Computed values

| compound | symmetry | case | method | volume [Å³/atom] |
|---|---|---|---|---|
| GeSiN2O | Cm | - | PET-MAD-S 1.6 (machine-learned potential) | 12.9 |
| Re4As6S3 | #160 | -1% [11-20] uniaxial strain | MACE-MPA-0 (machine-learned potential) | 19.3 |